First-principles data

harmonic transition-state theory on optB88-vdW//rev-vdW-DF2 gives the elementary step Ru(CO)5* → Ru(CO)4* + CO* on Ru(0001) at an O precoverage of 10.1 nm⁻² (1.59 nm² cell) (remark: the same calculation in rev-vdW-DF2 missed its lab check on clean surfaces' barriers; an adsorbed state may be short-lived; may be too fast, as any rise to the separated fragments isn't counted) a log₁₀ of the forward rate constant kf (s⁻¹) at 200 °C of 12.6, a log₁₀ of the forward rate constant kf (s⁻¹) at 300 °C of 12.6 and a log₁₀ of the forward rate constant kf (s⁻¹) at 400 °C of 12.6. DD-PBE0 on HSE06 geometries gives a vacancy of Ga next to interstitial H in zinc-blende GaP in F-43m (charge 0, spin 1, about C3v symmetry, nucleus: P with 1 H at 1.41 Å and 3 Ga at 2.36 Å, 3.94 Å from the atom with the most spin) a spin density integrated over the atom's Voronoi cell of 0.008 electrons. PBEsol on r²SCAN+rVV10 geometries predicts that Sr replacing a host Hf atom at the head-to-tail 90° domain wall lying in the (011) plane of orthorhombic HfO2 (Pca2_1, No. 29) (a twin that exchanges b and c, by the operation (a,c,b), charge -2, defect at (0, 0, 0) of the non-polar parent's cell, one defect per 74 Å² of wall) (remark: not checked against measurements; the periodic cell distorts the wall's potential step; the wall slides freely from some places; the wall is held partway through a step, so it depends on the defects' spacing; uncorrected for its images' field, which can attract the wall) has a defect–wall interaction energy, with attraction counted as positive of 0.165 eV. PBEsol on HSE06 geometries predicts that a S–vacancy defect pair (S_{O}–Va_{O}) in monoclinic hafnia (charge +1, spin 1/2, on the O site with 3 Hf at a mean 2.08 Å and the O site with 3 Hf at a mean 2.08 Å, about C1 symmetry) has a total spin-up minus spin-down population of the Hf atoms of 0.62 electrons, a total spin-up minus spin-down population of the O atoms of 0.31 electrons and a total spin-up minus spin-down population of the S atoms of 0.08 electrons.